DFT-PBEsol predicts that the (0001) surface of corundum-type In2O3 in R-3c (12.1 Å film) has a surface energy σ of 1.21 J/m2.
DFT-PBE gives Al substituting for Ge in GeSb2Te4 in R-3m (1 in 4) (remark: doubtful: it includes the strain energy of another functional's geometry) an energy of substitution of -0.80 eV.
DFT (LDA) gives Ni replacing Al (NiAl) in GaAlPSb in Cm (1 in every 9, with -1.5% equibiaxial strain parallel to (101̄0) in the ordered crystal's frame) (remark: doubtful) a net μ_spin per cell of 0.058 Bohr magnetons and a largest on-site spin moment of 0.034 Bohr magnetons.
PBE+D3(BJ) predicts that TiSnS₄ in C2/m has a mean interlayer spacing ⟨d⟩ of 5.579 Å.